Relaxed structures from a DFT study of K on Ge's site in Ge4Se3S (P-1)

They can include metastable forms and reference structures, such as a clean host or a free molecule. Learned potentials proposed many of the starting structures, and made any amorphous part.

A periodic cell (Ge31KS8Se24, charge -1), relaxed in r2SCAN+rVV10 with forces of up to 0.11 eV/Å left:
64
Lattice="-11.7588 0.0165 -0.0215 3.5389 -2.9523 -10.8487 -3.7098 -11.5476 0.0072" pbc="T T T"
K -11.419 -13.663 -9.968
Ge -1.039 -7.734 -9.483
Ge -6.965 -7.613 -9.482
Ge -5.762 -13.532 -9.442
Ge -3.397 -10.629 -9.402
Ge -9.423 -10.455 -9.439
Ge -4.538 -4.804 -9.357
Ge 1.233 -4.656 -9.442
Se -2.697 -13.725 -9.243
Se -5.923 -10.979 -9.235
Se -0.139 -10.709 -9.222
Se -3.55 -8.08 -9.225
Se -9.452 -7.926 -9.189
Se -1.244 -5.142 -9.189
Se -8.355 -13.844 -9.135
Se -7.05 -5.123 -9.085
S -8.884 -10.906 -7.063
S -2.987 -10.918 -7.032
Se -6.497 -8.049 -7.013
Se -0.667 -7.917 -6.965
S -4.083 -5.206 -7.001
S -10.023 -5.029 -7.041
Se -7.647 -2.17 -6.87
Se -1.759 -2.24 -6.939
Ge -2.913 -13.366 -6.785
Ge -6.489 -10.596 -6.773
Ge -0.583 -10.503 -6.783
Ge -8.861 -13.327 -6.657
Ge -3.981 -7.626 -6.736
Ge -9.924 -7.431 -6.692
Ge -1.698 -4.792 -6.702
Ge -7.641 -4.656 -6.569
Ge -8.886 -1.228 -4.383
Ge -10.181 -9.742 -4.19
Ge -4.351 -9.748 -4.176
Ge -2.03 -6.919 -4.172
Ge -11.299 -3.988 -4.223
Ge -3.162 -1.15 -4.162
Ge -7.911 -6.921 -4.13
Ge -5.475 -3.948 -4.115
Se -4.319 -12.299 -3.906
S -1.95 -9.348 -3.873
Se -11.273 -6.517 -3.856
Se -10.14 -12.266 -3.807
S -7.815 -9.34 -3.786
Se -5.409 -6.487 -3.812
S -8.92 -3.616 -3.824
S -3.092 -3.558 -3.788
Se -9.433 -0.683 -1.754
Se -10.745 -9.354 -1.698
Se -4.863 -9.367 -1.667
Se -11.85 -3.59 -1.713
Ge -13.234 -9.688 -1.579
Se -2.465 -6.46 -1.646
Se -8.361 -6.434 -1.62
Se -6.005 -3.563 -1.622
Se -3.559 -0.681 -1.62
Ge -0.18 -1.115 -1.477
Ge -7.38 -9.699 -1.403
Ge -8.524 -3.888 -1.427
Ge -2.614 -3.927 -1.42
Ge -10.848 -6.827 -1.332
Ge -4.955 -6.849 -1.307
Ge -6.073 -1.035 -1.29

A periodic cell (Ge31KS8Se24, charge -1), relaxed in r2SCAN+rVV10 with forces of up to 0.12 eV/Å left:
64
Lattice="-11.7588 0.0165 -0.0215 3.5389 -2.9523 -10.8487 -3.7098 -11.5476 0.0072" pbc="T T T"
Ge -11.815 -13.347 -9.684
Ge -9.369 -10.547 -9.554
Ge -5.889 -13.446 -9.542
Ge -6.97 -7.703 -9.5
Ge -1.045 -7.625 -9.454
Ge 1.338 -4.687 -9.476
Se -0.096 -10.886 -9.413
Ge -4.485 -4.863 -9.433
Se -8.382 -13.87 -9.283
Se -6.008 -10.902 -9.305
Ge -3.448 -10.6 -9.333
Se -3.562 -8.031 -9.258
Se -1.176 -5.057 -9.289
Se -2.544 -13.719 -9.238
Se -9.473 -8.013 -9.237
Se -7.008 -5.18 -9.228
S -8.891 -10.963 -7.164
Se -7.614 -2.194 -7.154
S -4.04 -5.196 -7.066
S -9.946 -5.024 -7.123
S -3.288 -10.862 -6.999
Se -6.498 -8.041 -7.015
Se -0.678 -7.754 -6.988
Se -1.824 -2.215 -7.044
Ge -8.808 -13.347 -6.815
Ge -6.438 -10.604 -6.814
Ge -3.974 -7.624 -6.769
Ge -1.643 -4.816 -6.777
Ge -7.572 -4.703 -6.778
Ge -3.071 -13.194 -6.687
Ge -9.973 -7.422 -6.738
K -12.047 -10.733 -6.352
Ge -4.347 -9.766 -4.221
Ge -2.008 -6.947 -4.215
Ge -5.443 -4.005 -4.162
Ge -3.145 -1.187 -4.183
Ge -7.86 -6.92 -4.133
Ge 0.421 -3.96 -4.123
Ge -10.172 -9.639 -4.012
Ge -9.067 -1.19 -4.015
Se -4.328 -12.311 -3.861
Se -11.252 -6.48 -3.851
Se -10.222 -12.233 -3.81
S -1.958 -9.367 -3.83
Se -5.374 -6.515 -3.785
S -8.949 -3.553 -3.758
S -3.066 -3.589 -3.8
S -7.83 -9.335 -3.727
Se -4.825 -9.42 -1.695
Se -2.413 -6.475 -1.693
Se -11.864 -3.564 -1.652
Se -5.965 -3.587 -1.663
Se -3.552 -0.705 -1.664
Se -10.774 -9.31 -1.59
Se -8.331 -6.447 -1.63
Se -9.476 -0.665 -1.584
Ge -13.319 -9.651 -1.459
Ge -2.614 -3.954 -1.413
Ge -8.463 -3.941 -1.37
Ge -7.326 -9.731 -1.34
Ge -10.84 -6.768 -1.311
Ge -6.047 -1.074 -1.323
Ge -0.232 -1.054 -1.325
Ge -4.863 -6.921 -1.186

A periodic cell (Ge31KS8Se24, charge +1), relaxed in r2SCAN+rVV10 with forces of up to 0.11 eV/Å left:
64
Lattice="-11.7588 0.0165 -0.0215 3.5389 -2.9523 -10.8487 -3.7098 -11.5476 0.0072" pbc="T T T"
Ge -11.813 -13.374 -9.593
Ge -5.927 -13.433 -9.559
Ge -9.389 -10.557 -9.485
Ge -7.004 -7.689 -9.507
Ge -4.533 -4.841 -9.45
Se -0.084 -10.923 -9.406
Ge -1.022 -7.641 -9.401
Ge 1.35 -4.715 -9.421
Se -8.429 -13.837 -9.29
Se -2.545 -13.745 -9.273
Se -6.013 -10.896 -9.345
Ge -3.432 -10.623 -9.327
Se -3.537 -8.058 -9.306
Se -1.159 -5.085 -9.318
Se -9.506 -8.02 -9.219
Se -7.047 -5.168 -9.191
S -8.87 -10.958 -7.118
S -4.045 -5.201 -7.091
S -9.959 -5.049 -7.078
Se -7.635 -2.219 -7.09
Se -1.849 -2.242 -7.06
S -3.256 -10.888 -7.018
Se -6.485 -8.055 -7.028
Se -0.662 -7.765 -6.951
Ge -8.819 -13.347 -6.816
Ge -6.414 -10.617 -6.846
Ge -3.966 -7.627 -6.817
Ge -1.663 -4.816 -6.797
Ge -3.087 -13.223 -6.727
Ge -9.955 -7.459 -6.708
Ge -7.583 -4.728 -6.72
K -12.054 -10.722 -6.304
Ge -4.332 -9.743 -4.213
Ge -1.989 -6.961 -4.197
Ge -5.442 -3.936 -4.155
Ge -3.131 -1.148 -4.19
Ge -7.893 -6.884 -4.108
Ge -11.316 -3.954 -4.119
Ge -10.169 -9.638 -3.981
Ge -9.063 -1.209 -3.976
Se -5.374 -6.482 -3.883
Se -4.308 -12.292 -3.845
Se -10.219 -12.238 -3.824
S -1.941 -9.377 -3.794
S -7.822 -9.306 -3.782
Se -11.241 -6.499 -3.827
S -3.053 -3.557 -3.825
S -8.934 -3.576 -3.743
Se -4.84 -9.365 -1.705
Se -2.436 -6.452 -1.673
Se -5.927 -3.577 -1.651
Se -3.52 -0.674 -1.681
Se -10.764 -9.341 -1.558
Se -8.303 -6.465 -1.588
Se -11.861 -3.569 -1.614
Ge -2.621 -3.938 -1.454
Se -9.459 -0.687 -1.54
Ge -13.313 -9.67 -1.432
Ge -7.339 -9.685 -1.4
Ge -4.923 -6.834 -1.362
Ge -10.818 -6.796 -1.297
Ge -8.43 -3.942 -1.349
Ge -0.212 -1.068 -1.332
Ge -6.013 -1.044 -1.335

A periodic cell (Ge31KS8Se24, charge -1), relaxed in r2SCAN+rVV10 with forces of up to 0.17 eV/Å left:
64
Lattice="-11.7588 0.0165 -0.0215 3.5389 -2.9523 -10.8487 -3.7098 -11.5476 0.0072" pbc="T T T"
Ge -5.939 -13.397 -9.584
Ge -6.976 -7.619 -9.559
Ge -1.11 -7.638 -9.574
Ge -11.709 -13.476 -9.526
Ge -3.456 -10.533 -9.487
Ge 1.355 -4.86 -9.456
Ge -4.626 -4.709 -9.549
Ge -9.257 -10.558 -9.45
Se -2.479 -13.858 -9.289
Se -0.03 -10.926 -9.295
Se -8.427 -13.735 -9.175
Se -5.965 -10.878 -9.206
Se -9.462 -8.03 -9.239
Se -3.594 -8.017 -9.222
Se -7.107 -5.11 -9.156
Se -1.177 -5.135 -9.226
S -2.961 -10.958 -7.132
Se -0.653 -8.007 -7.062
S -9.991 -5.141 -7.067
S -4.091 -5.129 -7.105
Se -1.737 -2.217 -7.077
S -8.858 -10.88 -7.045
Se -6.534 -7.966 -7.042
Se -7.623 -2.188 -7.008
Ge -0.547 -10.513 -6.876
Ge 0.746 -1.868 -6.866
Ge -8.814 -13.298 -6.655
Ge -6.467 -10.496 -6.696
Ge -9.895 -7.554 -6.723
Ge -4.026 -7.52 -6.709
Ge -1.731 -4.761 -6.735
Ge -7.609 -4.729 -6.64
K -12.989 -12.391 -4.454
Ge -10.1 -9.829 -4.159
Ge -11.232 -4.07 -4.18
Ge -6.924 -12.616 -4.064
Ge -4.363 -9.747 -4.057
Ge -2.035 -6.999 -4.101
Ge -7.951 -6.878 -4.085
Ge -5.494 -3.888 -4.1
Se -9.951 -12.304 -3.882
Se -5.431 -6.45 -3.856
S -8.896 -3.839 -3.886
Se -4.311 -12.254 -3.754
S -7.764 -9.331 -3.779
Se -11.295 -6.604 -3.821
S -3.109 -3.499 -3.815
S -1.982 -9.386 -3.682
Se -11.833 -3.59 -1.677
Se -10.717 -9.435 -1.633
Se -4.878 -9.297 -1.598
Se -8.337 -6.519 -1.575
Se -2.496 -6.408 -1.646
Ge -8.555 -3.939 -1.559
Se -6.007 -3.577 -1.622
Se -3.514 -0.678 -1.566
Ge -2.595 -3.873 -1.467
Ge -7.39 -9.673 -1.404
Ge -4.993 -6.764 -1.36
Ge -6.053 -1.028 -1.404
Se -9.409 -0.699 -1.415
Ge -13.231 -9.763 -1.29
Ge -10.829 -6.924 -1.311
Ge -0.12 -1.082 -1.247

A periodic cell (Ge31KS8Se24, charge +1), relaxed in r2SCAN+rVV10:
64
Lattice="-11.7588 0.0165 -0.0215 3.5389 -2.9523 -10.8487 -3.7098 -11.5476 0.0072" pbc="T T T"
Ge -11.702 -13.485 -9.554
Ge -5.903 -13.425 -9.609
Ge -1.084 -7.607 -9.592
Ge -9.24 -10.585 -9.495
Ge -3.442 -10.586 -9.496
Ge -6.946 -7.669 -9.492
Se -0.024 -10.93 -9.395
Ge 1.332 -4.854 -9.428
Ge -4.523 -4.837 -9.41
Se -2.467 -13.853 -9.332
Se -8.393 -13.84 -9.278
Se -5.97 -10.891 -9.249
Se -9.428 -8.066 -9.234
Se -3.561 -8.062 -9.183
Se -7.054 -5.144 -9.205
Se -1.198 -5.108 -9.197
S -2.922 -10.956 -7.156
S -8.845 -10.953 -7.112
Se -0.631 -7.958 -7.086
S -9.962 -5.141 -7.079
Se -1.77 -2.212 -7.093
Ge -0.482 -10.45 -7.011
Se -6.534 -8.002 -6.997
S -4.096 -5.135 -7.024
Se -7.629 -2.217 -7.04
Ge -2.988 -13.414 -6.925
Ge -8.814 -13.367 -6.767
Ge -6.454 -10.571 -6.747
Ge -9.878 -7.555 -6.735
Ge -7.578 -4.767 -6.743
Ge -1.712 -4.737 -6.707
Ge -4.037 -7.538 -6.647
K -12.963 -12.185 -4.696
Ge -10.063 -9.829 -4.227
Ge -6.996 -12.646 -4.115
Ge -4.366 -9.721 -4.115
Ge -7.883 -6.92 -4.143
Ge -1.985 -6.852 -4.116
Ge -5.563 -3.94 -4.086
Se -9.943 -12.299 -3.86
Se -5.389 -6.493 -3.853
Ge 0.374 -3.767 -3.903
Se -4.33 -12.257 -3.832
S -7.747 -9.319 -3.791
S -1.944 -9.321 -3.797
Se -11.248 -6.364 -3.817
S -3.183 -3.546 -3.822
S -9.124 -3.088 -3.067
Se -10.764 -9.38 -1.715
Se -9.486 -1.158 -1.683
Ge -13.172 -9.961 -1.607
Se -4.824 -9.344 -1.632
Se -8.35 -6.523 -1.621
Se -2.496 -6.442 -1.643
Se -5.939 -3.594 -1.555
Se -3.452 -0.693 -1.595
Se -12.1 -3.526 -1.53
Ge -7.335 -9.698 -1.387
Ge -4.983 -6.827 -1.352
Ge -2.832 -3.911 -1.429
Ge -6.004 -1.038 -1.378
Ge -10.862 -6.839 -1.347
Ge -0.298 -1.043 -1.348
Ge -8.34 -4.111 -0.862

A periodic cell (Ge71KS18Se54, charge -1), relaxed in r2SCAN+rVV10:
144
Lattice="7.2487 8.5952 -10.8559 7.1351 8.7137 10.8612 10.3895 -8.62 10.8881" pbc="T T T"
S 5.518 6.406 -7.069
Se 7.832 9.326 -7.1
Ge 7.904 6.784 -6.772
Ge 7.559 4.641 -4.127
Ge 10.008 7.62 -4.126
Ge 12.332 10.419 -4.123
Se 10.083 5.064 -3.862
S 12.393 7.995 -3.8
Se 4.694 2.189 -1.659
Se 10.582 2.187 -1.647
Se 7.126 5.069 -1.628
Se 13.003 5.085 -1.629
Se 9.503 7.951 -1.624
Se 11.924 10.854 -1.617
Ge 2.165 1.87 -1.46
Ge 8.06 1.847 -1.437
Ge 13.949 1.862 -1.412
Ge 4.605 4.717 -1.357
Ge 10.496 4.725 -1.356
Ge 6.985 7.597 -1.38
Ge 12.853 7.623 -1.428
Ge 11.808 13.395 -1.38
Ge 9.418 10.483 -1.319
Ge 6.042 1.08 1.33
Ge 11.883 1.069 1.338
Ge 17.776 1.118 1.261
Ge 8.492 3.9 1.448
Ge 10.877 6.814 1.374
Ge 16.756 6.857 1.438
Ge 15.667 12.619 1.353
Se 17.695 3.604 1.47
Ge 13.324 9.676 1.459
Se 3.53 0.72 1.573
Se 9.377 0.679 1.612
Se 15.268 0.717 1.636
Se 5.948 3.605 1.619
Se 11.766 3.597 1.579
Ge 14.357 3.871 1.556
Se 14.232 6.445 1.623
Se 8.357 6.45 1.627
Se 10.786 9.353 1.646
Se 16.624 9.439 1.584
Se 13.154 12.228 1.627
Se 15.543 15.16 1.603
S 3.016 3.562 3.718
S 4.113 -2.164 3.782
S 10.001 -2.223 3.809
Se 6.429 0.733 3.839
Se 12.259 0.693 3.845
S 8.906 3.551 3.801
S 7.858 9.326 3.801
S 13.773 9.305 3.812
Se 16.055 12.3 3.84
S 14.54 3.559 3.865
Se 5.367 6.495 3.85
Se 11.29 6.464 3.863
Se 17.093 6.728 3.898
Se 10.19 12.263 3.854
Ge 6.491 -1.809 4.129
Ge 12.379 -1.832 4.141
Ge 3.09 1.147 4.055
Ge 8.96 1.137 4.112
Ge 14.764 1.228 4.133
Ge 5.392 3.938 4.096
Ge 11.346 3.897 4.081
Ge 7.9 6.89 4.111
Ge 13.837 6.867 4.094
Ge 19.562 7.005 4.137
Ge 10.247 9.705 4.126
Ge 16.175 9.674 4.094
Ge 12.721 12.696 4.113
Ge 18.553 12.717 4.117
K 17.513 3.744 4.562
Ge 6.222 -3.951 6.736
Ge 12.066 -3.968 6.72
Ge 8.655 -1.03 6.727
Ge 14.524 -1.011 6.746
Ge 10.979 1.789 6.726
Ge 13.473 4.747 6.705
Ge 7.577 4.775 6.716
Ge 9.904 7.579 6.717
Ge 15.809 7.56 6.713
Ge 12.374 10.549 6.717
Ge 18.263 10.551 6.727
Ge 16.805 1.727 6.918
Ge 19.386 4.832 6.913
Se 14.597 -3.556 7.018
Se 7.617 2.226 6.997
Se 13.509 2.199 7.035
Se 12.424 7.998 7.008
Se 18.325 7.992 7.04
Se 8.729 -3.56 7.057
S 11.04 -0.631 7.069
S 16.918 -0.648 7.133
Se 19.367 2.226 7.081
S 15.867 5.127 7.077
S 9.96 5.154 7.053
S 21.736 5.151 7.136
S 14.754 10.932 7.056
S 20.643 10.926 7.072
Se 9.225 -6.459 9.198
Se 11.67 -3.53 9.213
Se 8.123 -0.652 9.213
Se 13.997 -0.661 9.243
Se 10.536 2.252 9.216
Se 7.066 5.128 9.212
Se 12.933 5.117 9.208
Se 9.459 8.04 9.207
Se 15.348 8.015 9.216
Se 16.406 2.233 9.349
Se 18.812 5.133 9.344
Se 21.226 8.031 9.256
Ge 11.473 -0.998 9.445
Ge 10.402 4.793 9.424
Ge 8.024 1.879 9.501
Ge 16.262 4.8 9.454
Ge 12.84 7.649 9.506
Ge 6.955 7.672 9.504
Ge 9.19 -3.947 9.632
Ge 13.875 1.863 9.55
Ge 18.723 7.69 9.556
Ge 12.92 -4.656 12.2
Ge 15.321 -1.783 12.245
Ge 14.275 4.019 12.219
Ge 20.175 3.99 12.249
Ge 11.902 1.148 12.271
Ge 17.81 1.068 12.327
Ge 10.817 6.892 12.264
Ge 16.698 6.857 12.301
Ge 22.589 6.898 12.32
Se 12.811 -2.105 12.5
Se 15.28 0.755 12.522
Se 17.665 3.613 12.521
Se 11.768 3.687 12.474
Se 14.178 6.543 12.499
Se 20.067 6.524 12.524
S 12.359 0.83 14.647
Se 14.688 3.677 14.721
Ge 14.731 1.132 14.997
Ge 17.208 4.073 15.007
Ge 14.414 -1.011 17.61
Ge 16.876 1.937 17.57
Se 16.935 -0.619 17.877
S 19.257 2.32 17.916

A periodic cell (Ge31KS8Se24, charge -1), relaxed in HSE06:
64
Lattice="-11.7588 0.0165 -0.0215 3.5389 -2.9523 -10.8487 -3.7098 -11.5476 0.0072" pbc="T T T"
Ge -11.808 -13.351 -9.682
Ge -9.371 -10.543 -9.559
Ge -5.894 -13.43 -9.531
Ge -6.973 -7.692 -9.499
Ge 1.331 -4.684 -9.475
Se -0.093 -10.892 -9.442
Ge -1.045 -7.617 -9.444
Ge -4.496 -4.847 -9.431
Se -8.382 -13.856 -9.277
Se -6.017 -10.89 -9.305
Ge -3.459 -10.595 -9.328
Se -1.182 -5.049 -9.289
Se -2.539 -13.716 -9.243
Se -9.471 -8.006 -9.239
Se -3.556 -8.03 -9.248
Se -7.016 -5.167 -9.235
S -8.883 -10.966 -7.183
Se -7.602 -2.207 -7.173
S -4.043 -5.197 -7.077
S -9.946 -5.03 -7.138
S -3.299 -10.881 -7.007
Se -6.504 -8.032 -7.021
Se -0.683 -7.732 -6.984
Se -1.847 -2.219 -7.046
Ge -8.815 -13.341 -6.813
Ge -6.452 -10.593 -6.822
Ge -3.982 -7.616 -6.772
Ge -9.981 -7.421 -6.75
Ge -1.655 -4.8 -6.787
Ge -7.581 -4.708 -6.789
Ge -3.094 -13.203 -6.713
K -12.056 -10.712 -6.365
Ge -4.342 -9.767 -4.208
Ge -2.001 -6.95 -4.205
Ge -3.132 -1.192 -4.178
Ge -7.851 -6.92 -4.133
Ge -5.433 -4.006 -4.148
Ge 0.426 -3.966 -4.118
Ge -10.15 -9.644 -3.978
Ge -9.057 -1.21 -4
Se -4.317 -12.31 -3.851
Se -10.215 -12.239 -3.804
S -1.962 -9.361 -3.802
Se -11.248 -6.485 -3.848
Se -5.362 -6.518 -3.79
S -3.063 -3.587 -3.788
S -7.814 -9.327 -3.72
S -8.948 -3.565 -3.747
Se -4.827 -9.427 -1.689
Se -2.413 -6.479 -1.69
Se -11.86 -3.576 -1.657
Se -5.965 -3.592 -1.661
Se -3.549 -0.706 -1.666
Se -10.776 -9.323 -1.572
Se -8.337 -6.451 -1.635
Se -9.471 -0.665 -1.577
Ge -13.316 -9.657 -1.446
Ge -2.61 -3.96 -1.413
Ge -8.463 -3.946 -1.37
Ge -7.328 -9.734 -1.345
Ge -10.839 -6.78 -1.32
Ge -6.042 -1.079 -1.325
Ge -0.222 -1.067 -1.331
Ge -4.865 -6.921 -1.208

A periodic cell (Ge31KS8Se24, net moment 1 μB), relaxed in HSE06:
64
Lattice="-11.7588 0.0165 -0.0215 3.5389 -2.9523 -10.8487 -3.7098 -11.5476 0.0072" pbc="T T T"
Ge -11.832 -13.348 -9.663
Ge -5.901 -13.436 -9.525
Se -0.094 -10.893 -9.452
Ge -9.372 -10.535 -9.541
Ge -6.987 -7.692 -9.478
Ge 1.313 -4.672 -9.477
Ge -1.064 -7.604 -9.442
Ge -4.507 -4.859 -9.423
Se -8.392 -13.862 -9.29
Se -2.565 -13.702 -9.265
Se -6.018 -10.891 -9.324
Ge -3.465 -10.593 -9.304
Se -3.579 -8.028 -9.29
Se -1.202 -5.041 -9.324
Se -9.493 -8.008 -9.238
Se -7.029 -5.17 -9.226
S -8.885 -10.96 -7.177
Se -7.631 -2.206 -7.159
S -4.045 -5.199 -7.071
S -9.966 -5.011 -7.142
S -3.318 -10.859 -6.988
Se -6.513 -8.045 -7.005
Se -0.706 -7.719 -6.985
Se -1.853 -2.212 -7.034
Ge -8.825 -13.341 -6.825
Ge -6.444 -10.613 -6.829
Ge -3.987 -7.624 -6.795
Ge -1.652 -4.822 -6.804
Ge -7.592 -4.709 -6.772
Ge -3.103 -13.192 -6.702
Ge -9.996 -7.399 -6.744
K -12.06 -10.712 -6.36
Ge -4.331 -9.753 -4.203
Ge -1.999 -6.951 -4.182
Ge -5.42 -4.006 -4.154
Ge -3.115 -1.204 -4.173
Ge -7.843 -6.933 -4.116
Ge -11.328 -3.938 -4.127
Ge -10.158 -9.644 -3.985
Ge -9.046 -1.201 -3.991
Se -4.292 -12.306 -3.867
Se -11.237 -6.484 -3.859
Se -10.202 -12.238 -3.814
S -1.95 -9.364 -3.798
Se -5.348 -6.521 -3.805
S -8.944 -3.566 -3.751
S -3.044 -3.603 -3.794
S -7.816 -9.344 -3.726
Se -4.809 -9.433 -1.681
Se -2.397 -6.476 -1.668
Se -5.946 -3.6 -1.659
Se -3.53 -0.708 -1.665
Se -10.765 -9.331 -1.569
Se -8.324 -6.455 -1.622
Se -11.844 -3.582 -1.632
Se -9.46 -0.671 -1.566
Ge -13.31 -9.655 -1.444
Ge -7.315 -9.732 -1.354
Ge -2.601 -3.951 -1.421
Ge -8.446 -3.946 -1.38
Ge -10.829 -6.787 -1.336
Ge -6.026 -1.084 -1.347
Ge -0.209 -1.068 -1.346
Ge -4.856 -6.922 -1.225

A periodic cell (Ge31KS8Se24, charge -1), relaxed in DD-RSH-CAM:
64
Lattice="-11.7588 0.0165 -0.0215 3.5389 -2.9523 -10.8487 -3.7098 -11.5476 0.0072" pbc="T T T"
Ge -11.811 -13.349 -9.693
Ge -9.369 -10.544 -9.562
Ge -5.895 -13.433 -9.54
Ge -6.974 -7.692 -9.507
Ge -1.047 -7.618 -9.455
Ge 1.333 -4.687 -9.479
Se -0.098 -10.886 -9.442
Ge -4.491 -4.85 -9.434
Se -8.385 -13.858 -9.276
Se -6.017 -10.888 -9.306
Ge -3.456 -10.596 -9.33
Se -3.561 -8.028 -9.25
Se -1.185 -5.05 -9.291
Se -2.542 -13.716 -9.24
Se -9.475 -8.006 -9.237
Se -7.015 -5.165 -9.235
S -8.882 -10.964 -7.18
Se -7.604 -2.204 -7.174
S -4.043 -5.197 -7.071
S -9.948 -5.03 -7.133
S -3.295 -10.874 -7.002
Se -6.507 -8.03 -7.019
Se -0.69 -7.735 -6.984
Se -1.849 -2.218 -7.044
Ge -8.814 -13.339 -6.803
Ge -6.45 -10.594 -6.812
Ge -3.981 -7.616 -6.761
Ge -1.653 -4.804 -6.777
Ge -7.582 -4.708 -6.779
Ge -3.093 -13.198 -6.698
Ge -9.982 -7.421 -6.737
K -12.056 -10.71 -6.369
Ge -4.341 -9.768 -4.219
Ge -2.001 -6.953 -4.217
Ge -5.433 -4.007 -4.159
Ge -3.133 -1.194 -4.19
Ge -7.851 -6.922 -4.144
Ge 0.425 -3.966 -4.127
Ge -10.148 -9.64 -3.983
Ge -9.06 -1.213 -4.007
Se -4.315 -12.313 -3.853
Se -10.213 -12.238 -3.807
S -1.96 -9.364 -3.809
Se -11.244 -6.488 -3.85
Se -5.359 -6.52 -3.791
S -8.947 -3.568 -3.752
S -3.062 -3.588 -3.792
S -7.812 -9.328 -3.722
Se -4.824 -9.429 -1.69
Se -2.409 -6.48 -1.691
Se -11.858 -3.577 -1.654
Se -5.964 -3.592 -1.662
Se -3.546 -0.707 -1.668
Se -10.775 -9.324 -1.569
Se -8.334 -6.451 -1.637
Se -9.469 -0.665 -1.576
Ge -13.319 -9.654 -1.444
Ge -2.612 -3.958 -1.41
Ge -8.465 -3.943 -1.366
Ge -7.329 -9.732 -1.339
Ge -10.839 -6.779 -1.309
Ge -6.042 -1.077 -1.317
Ge -0.221 -1.065 -1.321
Ge -4.863 -6.92 -1.196

A periodic cell (Ge31KS8Se24, net moment 1 μB), relaxed in DD-RSH-CAM:
64
Lattice="-11.7588 0.0165 -0.0215 3.5389 -2.9523 -10.8487 -3.7098 -11.5476 0.0072" pbc="T T T"
Ge -11.833 -13.348 -9.673
Ge -5.901 -13.438 -9.532
Se -0.1 -10.889 -9.451
Ge -9.372 -10.537 -9.544
Ge -6.986 -7.694 -9.485
Ge -1.064 -7.607 -9.451
Ge 1.314 -4.674 -9.48
Ge -4.503 -4.863 -9.424
Se -8.394 -13.863 -9.29
Se -2.568 -13.701 -9.262
Se -6.018 -10.89 -9.325
Ge -3.462 -10.593 -9.306
Se -3.583 -8.025 -9.291
Se -1.205 -5.042 -9.325
Se -9.495 -8.006 -9.238
Se -7.03 -5.171 -9.227
S -8.884 -10.959 -7.173
Se -7.631 -2.202 -7.16
S -4.045 -5.199 -7.065
S -9.967 -5.012 -7.137
S -3.315 -10.853 -6.984
Se -6.516 -8.043 -7.004
Se -0.713 -7.724 -6.984
Se -1.858 -2.212 -7.033
Ge -8.823 -13.34 -6.816
Ge -6.44 -10.615 -6.821
Ge -3.986 -7.624 -6.785
Ge -1.65 -4.826 -6.794
Ge -7.591 -4.708 -6.765
Ge -3.105 -13.188 -6.691
Ge -9.997 -7.401 -6.734
K -12.061 -10.71 -6.366
Ge -4.329 -9.754 -4.214
Ge -1.999 -6.953 -4.193
Ge -5.42 -4.006 -4.164
Ge -3.117 -1.203 -4.186
Ge -7.842 -6.934 -4.126
Ge 0.429 -3.954 -4.113
Ge -10.155 -9.639 -3.987
Ge -9.05 -1.204 -3.995
Se -4.29 -12.311 -3.869
Se -11.233 -6.488 -3.861
Se -10.201 -12.238 -3.819
S -1.947 -9.366 -3.805
Se -5.344 -6.525 -3.805
S -8.943 -3.569 -3.756
S -3.044 -3.604 -3.798
S -7.812 -9.344 -3.73
Se -4.807 -9.434 -1.682
Se -2.394 -6.477 -1.669
Se -5.946 -3.599 -1.66
Se -3.526 -0.709 -1.666
Se -10.765 -9.33 -1.564
Se -8.322 -6.455 -1.623
Se -11.842 -3.581 -1.629
Se -9.457 -0.671 -1.562
Ge -13.314 -9.651 -1.442
Ge -8.449 -3.944 -1.377
Ge -2.603 -3.949 -1.418
Ge -7.317 -9.73 -1.349
Ge -10.83 -6.784 -1.326
Ge -6.026 -1.081 -1.34
Ge -0.209 -1.065 -1.336
Ge -4.855 -6.922 -1.211
